the protolytic elimination of HCl from GeCl3NH2 + NH3 to form GeCl2(NH2)2 in the gas phase was studied in r2SCAN-D4//ωB97X-D3(BJ) (remark: the same calculation in ωB97M-V missed its lab check on activation energies; the saddle lies below the separated products), where its ΔH‡ (298 K, singlet path, vs. separated reactants) equals 21.5 kJ/mol.

Within CCSD(T)//ωB97X-D3(BJ), the gas-phase oxidative addition of HF to Rh(CH2CHCH2)(CO) to form RhH(CH2CHCH2)F(CO) (remark: the same calculation in ωB97M-V missed its lab check on activation energies; its basis overbinds saddles with such heavy atoms, so the barrier is probably too low) is found to have a ΔH‡ (298 K, singlet path, vs. separated reactants) of 39.3 kJ/mol.

the protolytic elimination of HBr from MoO2Br2 + CH3CH2OH to form MoO2(CH3CH2O)Br in the gas phase was studied in r2SCAN-D4//ωB97X-D3(BJ) (remark: the same calculation in ωB97M-V missed its lab check on activation energies), where its ΔH‡ (298 K, singlet path, vs. separated reactants) equals 14.6 kJ/mol.

Within PW6B95-D3(BJ)//ωB97X-D3(BJ), the gas-phase protolysis WH2Cp2 + CH3SH → WH2(CH3S)Cp + CpH (remark: the same calculation in ωB97M-V missed its lab check on activation energies; the saddle lies below the separated products; part of the path wasn't followed, so the barrier may be higher) is found to have a ΔH‡ (298 K, singlet path, vs. separated reactants) of 138.0 kJ/mol.

Ir(cod)Cp(g) + HCOOH(g) → Ir(HCOO)(cod)(g) + CpH(g) (cod: 1,5-cyclooctadiene) was studied in r2SCAN-D4//ωB97X-D3(BJ) (remark: the same calculation in ωB97M-V missed its lab check on activation energies; the saddle lies below the separated products; part of the path wasn't followed, so the barrier may be higher), where its ΔH‡ (298 K, singlet path, vs. separated reactants) equals 59.4 kJ/mol.

Within ωB97M-V//ωB97X-D3(BJ), the protolytic elimination of CH3CHCH2 from Pt(CH2CHCH2)2 + CH3SH to form Pt(CH2CHCH2)(CH3S) in the gas phase (remark: this method missed its lab check on activation energies) is found to have a ΔH‡ (298 K, singlet path, vs. separated reactants) of 14.5 kJ/mol.

the protolytic elimination of HCl from WO2(NH2)Cl + NH3 to form WO2(NH2)2 in the gas phase was studied in r2SCAN-D4//ωB97X-D3(BJ) (remark: the same calculation in ωB97M-V missed its lab check on activation energies; the saddle lies below the separated products), where its ΔH‡ (298 K, singlet path, vs. separated reactants) equals 44.6 kJ/mol.

the gas-phase ligand exchange SiHF3 + BH3 → SiH2F2 + BH2F was studied in PBE0-D3(BJ)//ωB97X-D3(BJ) (remark: not checked against measurements), where its ΔH‡ (298 K, singlet path, vs. separated reactants) equals 43.8 kJ/mol.

the gas-phase oxidative addition of H2O to RuCl2(CO)2 to form RuH(OH)Cl2(CO)2 was studied in PW6B95-D3(BJ)//ωB97X-D3(BJ) (remark: the same calculation in ωB97M-V missed its lab check on activation energies), where its ΔH‡ (298 K, singlet path, vs. separated reactants) equals 130.7 kJ/mol.

Within PBE0-D3(BJ)//ωB97X-D3(BJ), the gas-phase protolysis B(CH3)3 + CH3SH → B(CH3)2(SCH3) + CH4 (remark: the same calculation in ωB97M-V missed its lab check on activation energies) is found to have a ΔH‡ (298 K, singlet path, vs. separated reactants) of 65.2 kJ/mol.

the gas-phase addition WO2Cl2 + HF → WO(OH)Cl2F was studied in PW6B95-D3(BJ)//ωB97X-D3(BJ) (remark: not checked against measurements; part of the path wasn't followed, so the barrier may be higher), where its ΔH‡ (298 K, singlet path, vs. separated reactants) equals 27.2 kJ/mol.

the gas-phase reaction WCl5 + SiH3OH → W(OSiH3)Cl4 + HCl (second reactant: a molecular model of a lone silanol, in its smallest model; surface modeled: silica) was studied in r2SCAN-D4//ωB97X-D3(BJ) (remark: not checked against measurements; strong spin-orbit coupling is left out), where its ΔH‡ (298 K, doublet path, vs. separated reactants) equals -13.1 kJ/mol.

the gas-phase protolysis Si(CH3)3(N(CH3)2) + CH3C(O)OH → Si(CH3)2(N(CH3)2)(OC(CH3)(O)) + CH4 was studied in PW6B95-D3(BJ)//ωB97X-D3(BJ) (remark: the same calculation in ωB97M-V missed its lab check on activation energies), where its ΔH‡ (298 K, singlet path, vs. separated reactants) equals 145.2 kJ/mol.

Within r2SCAN-D4//ωB97X-D3(BJ), Br + Al(C2H5)3 → HBr + Al(C2H4)(C2H5)2 (abstraction, gas phase) (remark: the same calculation in ωB97M-V missed its lab check on activation energies; the saddle lies below the separated products) is found to have a ΔH‡ (298 K, doublet path, vs. separated reactants) of -45.7 kJ/mol.

the protolytic elimination of HCl from BCl2F + HF to form BClF2 in the gas phase was studied in r2SCAN-D4//ωB97X-D3(BJ) (remark: the same calculation in ωB97M-V missed its lab check on activation energies), where its ΔH‡ (298 K, singlet path, vs. separated reactants) equals 35.0 kJ/mol.

the gas-phase silylation Hf(N(CH3)2)3Cp + SiH4 → Hf(N(CH3)2)3(SiH3) + CpH was studied in PBE0-D3(BJ)//ωB97X-D3(BJ) (remark: not checked against measurements), where its ΔH‡ (298 K, singlet path, vs. separated reactants) equals 217.2 kJ/mol.

Within CCSD(T)//ωB97X-D3(BJ), the protolytic elimination of H2 from GeH2(OH)2 + H2O to form GeH(OH)3 in the gas phase (remark: the same calculation in ωB97M-V missed its lab check on activation energies; its basis overbinds saddles with such heavy atoms, so the barrier is probably too low) is found to have a ΔH‡ (298 K, singlet path, vs. separated reactants) of 156.7 kJ/mol.

Within PBE0-D3(BJ)//ωB97X-D3(BJ), the gas-phase silylation Co(EtCp)2 + SiH4 → Co(EtCp)(SiH3) + EtCpH (EtCpH: 1-ethylcyclopentadiene) (remark: not checked against measurements) is found to have a ΔH‡(298 K) from separated reactants on the quartet surface of 140.1 kJ/mol.